DFT results

- hexagonal zirconium(II) oxide, H(O), substituted fraction x = 1/18: BEEF-vdW (remark: doubtful: it includes the strain energy of another functional's geometry) substitution energy 5.57 eV
- BaMgAu₂Zn₂ [P3̄m1, No. 164]: DFT-PBEsol energy of formation -0.50 eV/atom
- Ti2GaN [P63/mmc], Hf substituting for Ti, 1 in 16: DFT-r2SCAN substitution energy 0.44 eV
- U2RhC2 [I4/mmm], (001) surface, 18.5 Å film: optB86b-vdW net moment 0.37 μB/atom